Nb3Sb2Te5 (I-43m), O dopant on a Te site (OTe), site 12d at 0.25 0.5 0
functional: r²SCAN with HSE06 band edges
transition level above valence band (+1/0): 0.42 eV
transition level below conduction band (+1/0): 0.83 eV
transition level above valence band (0/-1): 0.85 eV
transition level below conduction band (0/-1): 0.40 eV
transition level above valence band (-1/-2): 1.20 eV
transition level below conduction band (-1/-2): 0.05 eV

monoclinic hafnium oxide (P21/c), defect pair of a W dopant on a Hf site and a Zr dopant on a Hf site (WHf–ZrHf)
functional: HSE06 hybrid DFT
transition level above valence band (+2/+1): 2.80 eV
transition level below conduction band (+2/+1): 2.89 eV
transition level above valence band (+1/0): 3.46 eV
transition level below conduction band (+1/0): 2.22 eV
transition level above valence band (0/-1): 5.21 eV
transition level below conduction band (0/-1): 0.48 eV

monoclinic zirconia, defect pair of a F dopant on an O site and a F dopant on an O site (FO–FO)
functional: PBE0
remark: at or just beyond a band edge in HSE06
transition level above valence band (0/-1): 5.62 eV
transition level below conduction band (0/-1): 0.35 eV

Aurivillius-phase strontium bismuth tantalate (Cmc21), N dopant on an O site (NO), site 8b at 0.16 0.32 0.48
functional: r²SCAN with HSE06 band edges
remark: further charges may be stable
transition level above valence band (+3/-1): 1.86 eV
transition level below conduction band (+3/-1): 1.89 eV